Task: estimate the r2SCAN+U result for NaMnVO4 (No. 62) (face: (1 0 1)).
Answer: overpotential of oxygen evolution 0.44 V, free energy of the step from OH to O 1.28 eV and free energy of adsorbed OH 0.65 eV

Q: What does r2SCAN+U give for LuCrO3 (Pnma) (face: (0 1 0))?
A: The overpotential of oxygen evolution is 1.48 V, the free energy of the step from OH to O is 0.74 eV and the free energy of adsorbed OH is -1.09 eV.

Q: What does r2SCAN+U give for gadolinium chromate(V) (No. 141)?
A: The overpotential of oxygen evolution is 1.50 V, the free energy of the step from OH to O is 0.64 eV and the free energy of adsorbed OH is -0.42 eV.

Q: What does DFT-r2SCAN give for Lu2V2O7 (No. 12)?
A: The overpotential of oxygen evolution is 1.10 V, the free energy of the step from OH to O is 1.05 eV, the free energy of adsorbed OH is 0.24 eV and the distance from 1.6 eV of the free energy of the step from OH to O is 0.55 eV.

Q: What does r2SCAN+U give for HfV3O9 (No. 9)?
A: The overpotential of oxygen evolution is 1.04 V, the free energy of the step from OH to O is 1.01 eV and the free energy of adsorbed OH is 0.12 eV.